Calculated properties

alpha-Al2O3 (R-3c), Ca on Al's site next to Zr on Al's site, charge +1, spin 1/2, about C1 symmetry, nucleus: Ca with 6 O at 2.06 to 2.40 Å, part of the defect, 4.08 Å from the atom with the most spin / HSE06 (remark: the isotropic part lacks core polarization) / principal ⁴³Ca hyperfine coupling smallest in magnitude -8.83 MHz / intermediate-magnitude principal value of the ⁴³Ca hyperfine tensor -8.85 MHz / largest principal ⁴³Ca hyperfine interaction constant by absolute value -19.5 MHz
beta-Ga₂O₃, Ca_Ga-Fe_Ga associate, charge -1, spin 5/2, on the Ga site with 6 O at a mean 2.00 Å and the Ga site with 6 O at a mean 2.00 Å, about C1 symmetry, nucleus: Ca with 6 O at 2.16 to 2.31 Å, part of the defect, 3.08 Å from the atom with the most spin / HSE06 (remark: the isotropic part lacks core polarization) / principal ⁴³Ca hyperfine coupling smallest in magnitude -0.22 MHz / intermediate-magnitude principal value of the ⁴³Ca hyperfine tensor -0.25 MHz / largest principal ⁴³Ca hyperfine interaction constant by absolute value -0.76 MHz
4H-SiC (P63mc), Ca on Si's site, 4H polytype, charge 0, spin 1, on the quasi-cubic site of Si, about Cs symmetry, nucleus: Ca with 5 C at 2.23 to 2.89 Å, part of the defect, 2.24 Å from the atom with the most spin / HSE06 (remark: rough, as it's sensitive to the k-mesh; the isotropic part lacks core polarization) / principal ⁴³Ca hyperfine coupling smallest in magnitude -0.47 MHz / intermediate-magnitude principal value of the ⁴³Ca hyperfine tensor -11.2 MHz / largest principal ⁴³Ca hyperfine interaction constant by absolute value -15.0 MHz